Bi2SSeTe (P21/m) was studied in DFT (LDA) (remark: doubtful: the gap is so narrow that the bands may be inverted), where its harmonic average of the effective mass of holes over crystal directions equals 0.205 m_e.
Cd3HgSTe3 (P3m1) was studied in DFT-r2SCAN (remark: doubtful: the gap is so narrow that the bands may be inverted), where its harmonic average of the effective mass of holes over crystal directions equals 0.117 m_e.
Within optB88-vdW, Ca$_{4}$Sr$_{2}$TeSe$_{5}$ (C2/m) is found to have a harmonic average of the effective mass of holes over crystal directions of 0.432 m_e.
ordered Sr$_{3}$Si$_{0.5}$Ge$_{0.5}$O (Imm2) was studied in mTASK, where its harmonic average of the effective mass of holes over crystal directions equals 0.234 m_e.
Sn$_{3}$S$_{2}$Se$_{4}$ (Cm) was studied in PBEsol+D3(BJ), where its harmonic average of the effective mass of holes over crystal directions equals 0.453 m_e.
Within r2SCAN+rVV10, Cd6S3SeTe2 (P3m1) (remark: doubtful: the gap is so narrow that the bands may be inverted) is found to have a harmonic average of the effective mass of holes over crystal directions of 0.252 m_e.
ordered PbSe$_{0.8}$Te$_{0.2}$ (R3m) was studied in AM05, where its harmonic average of the effective mass of holes over crystal directions equals 0.579 m_e.
Within rVV10, AgCN (P6mm) (remark: doubtful: it relaxed to a cell whose proportions differ from the given one's by over 8%) is found to have a harmonic average of the effective mass of holes over crystal directions of 1.352 m_e, a C$_{11}$ of 24.21 GPa, a C$_{12}$ of 9.49 GPa, a C$_{13}$ of 6.18 GPa and a C$_{33}$ of 468.0 GPa.
TiZnCu$_{2}$S$_{4}$ (I-42m) was studied in DFT-r2SCAN (remark: doubtful), where its harmonic average of the effective mass of holes over crystal directions equals 2.535 m_e.
Mg5Se2Te3 (I-4m2) was studied in DFT-PBEsol (remark: doubtful), where its harmonic average of the effective mass of holes over crystal directions equals 0.492 m_e.
Within DFT-PBEsol, CdLiRbS$_{2}$ (I-4m2) is found to have a harmonic average of the effective mass of holes over crystal directions of 0.685 m_e, a polycrystalline shear modulus in the Voigt-Reuss-Hill approximation of 14.45 GPa, a modulus of elasticity (Hill average) of 36.86 GPa, a C$_{11}$ of 65.83 GPa and a C$_{12}$ of 9.99 GPa.
ordered Mg$_{0.4}$Zn$_{0.6}$S$_{0.8}$Se$_{0.2}$ (R3m) was studied in DFT-PBEsol, where its harmonic average of the effective mass of holes over crystal directions equals 0.403 m_e, its polycrystalline shear modulus in the Voigt-Reuss-Hill approximation equals 24.07 GPa, its modulus of elasticity (Hill average) equals 64.39 GPa, its C$_{11}$ equals 102.3 GPa and its C$_{12}$ equals 51.93 GPa.
Cs$_{6}$OTe$_{2}$ (Fm-3m) was studied in DFT-r2SCAN, where its harmonic average of the effective mass of holes over crystal directions equals 0.657 m_e.
HfTeF$_{2}$ (R3m) was studied in rev-vdW-DF2, where its harmonic average of the effective mass of holes over crystal directions equals 0.317 m_e.
Within vdW-DF2, ordered Mg$_{0.8}$Zn$_{0.2}$S (R3m) is found to have a harmonic average of the effective mass of holes over crystal directions of 0.632 m_e.
Within rMS-RPBEl, Sr2SbSnP (P21/m) is found to have a harmonic average of the effective mass of holes over crystal directions of 1.703 m_e.